{"formula": "orthorhombic Ga₃PAs₂", "sg": "Imm2", "xc": "r2SCAN0", "theoretical smallest direct gap [eV]": 2.640}
{"formula": "tetragonal K₂TeI₄", "sg": "I4/mmm", "xc": "RS-DDH", "theoretical smallest direct gap [eV]": 3.062}
{"formula": "Sc2SiO5", "sg": "Cmc21", "xc": "DD-RSH-CAM", "theoretical smallest direct gap [eV]": 7.932}
{"formula": "famatinite-type Cu₃AsSe₄", "xc": "HSE06 hybrid DFT", "remark": "doubtful", "theoretical smallest direct gap [eV]": 0.402, "expt.": "band gap = 0.88 eV (298 K)"}
{"formula": "zinc-blende Si₀.₅Ge₀.₅", "case": "ε_biax = +2% in the (110) plane, all other strains zero", "xc": "GFN1-xTB (tight binding)", "theoretical smallest direct gap [eV]": 1.725}
{"formula": "RbSnInBr4Cl2", "sg": "C2", "case": "-2.4% biaxial strain in the (001) plane", "xc": "HSE06 hybrid DFT", "theoretical smallest direct gap [eV]": 3.300}
{"formula": "orthorhombic ordered Hf₀.₅Zr₀.₅O₂", "sg": "Cmmm", "case": "at 12 gigapascals", "xc": "HSE06 hybrid DFT", "theoretical smallest direct gap [eV]": 5.386}
{"formula": "orthorhombic hafnium oxide HfO₂", "sg": "Pbca", "xc": "SCAN+rVV10", "theoretical smallest direct gap [eV]": 4.793, "expt.": "HfO2 (phase not stated): smallest direct gap = 5.9 eV"}